formula & space group & functional & calculated energy band gap [eV] \\
\hline
Cs2Cu2ZrSe4 & C222 & r2SCAN+rVV10 & 2.0 \\
In$_{6}$MoO$_{12}$ & R$\bar{3}$ & DD-r2SCANH with spin-orbit coupling & 4.2 \\